Computed values

compound & case & functional & remark & activation energy from the adsorbed state [eV] & apparent activation energy (TS relative to the separated reactants) [eV] & ΔE‡_rev (adsorbed products) [eV] & energetic span of the reaction path, desorption included (largest rise from any state to a later one) [eV] \\
\hline
SiO2(101) surface (α-cristobalite) bearing 4.9 OH/nm² as single silanols & reaction O-H* + Ni(iPr-amd)2 → O-Ni(iPr-amd)* + HiPr-amd (first ligand exchange; iPr-amd = N,N'-diisopropylacetamidinato), surface supercell of 1.63 nm² & RPBE//r2SCAN+rVV10 & r2SCAN+rVV10 missed its lab check on barriers; a spin crossing wasn't calculated; the path was followed in a higher electronic state; the saddle covers only part of the step & 0.70 & 0.92 & 0.19 & 0.92 \\